Computed values

| crystal | symmetry | case | theory | remark | energy of defect formation with the Fermi level at the gap centre [eV] |
|---|---|---|---|---|---|
| Na8Ga2O7 | P21/c | Mg on Na's site, site 4e at -0.0 0.23 0.13, in the growth that favours it most | r2SCAN with HSE06 band edges | further charges may be stable | -0.54 |
| X1-Lu2SiO5 | - | Lu self-interstitial, at the chemical potential limit most favorable to the defect | r2SCAN with HSE06 band edges | - | 3.55 |
| monoclinic ordered Cd0.5Zn0.5Te | Cm | N dopant on a Te site, 2a site at x = 0.68, y = 0, z = 0.53, growth conditions giving the lowest defect formation energy | r2SCAN+rVV10 with HSE06 band edges | - | 2.12 |
| monoclinic TiSrBaS4 | P21/m | Ti vacancy, at the chemical potential limit most favorable to the defect | r2SCAN+rVV10 with HSE06 band edges | further charges may be stable | 1.68 |
| wurtzite InAs | P63mc | O on As's site, in the growth that favours it most | r2SCAN+rVV10 with HSE06 band edges | - | 1.43 |
| tetragonal Sn2RuNiNb2 | I-42d | Ge dopant on a Sn site, at the chemical potential limit most favorable to the defect | r2SCAN with HSE06 band edges | - | 0.42 |
| InSiSe3 | P-31m | Br on Se's site, in the growth that favours it most | r2SCAN+rVV10 with HSE06 band edges | further charges may be stable | 0.19 |
| rhombohedral GaInO3 | R-3 | In vacancy, at the chemical potential limit most favorable to the defect | r2SCAN with HSE06 band edges | further charges may be stable | 5.06 |
| La2Cu2O2TeS | P4mm | Mg on La's site, site 1b at 0.5 0.5 0.27, in the growth that favours it most | r2SCAN with HSE06 band edges | - | 0.26 |
| BeZnSi2As4 | I-4 | Li on Be's site, in the growth that favours it most | r2SCAN with HSE06 band edges | - | 0.24 |
| tetragonal Cu2AgSbS4 | I-42m | Ag vacancy, at the chemical potential limit most favorable to the defect | r2SCAN with HSE06 band edges | further charges may be stable | 0.41 |
| cubic Cs2GeCl6 | Fm-3m | Cl vacancy, at the chemical potential limit most favorable to the defect | r2SCAN+rVV10 with HSE06 band edges | - | -0.05 |
| monoclinic CaGe4O9 | C2 | O vacancy, 4c site (0.22, 0.67, 0.4), most favorable growth conditions for this defect | r2SCAN with HSE06 band edges | further charges may be stable | -0.03 |
| CuHg2BS4 | I-4 | Hg vacancy, site 2c at 0 0.5 0.25, in the growth that favours it most | r2SCAN with HSE06 band edges | - | 0.70 |
| tetragonal CdAg2SiTe4 | I-42m | Co dopant on a Cd site, at the chemical potential limit most favorable to the defect | r2SCAN+rVV10 with HSE06 band edges | - | 1.03 |
| orthorhombic Bi2SiO5 | Cmc21 | O vacancy, 8b site (0.25, 0.49, 0.22), under growth conditions most favorable to the defect | r2SCAN with HSE06 band edges | further charges may be stable | 0.51 |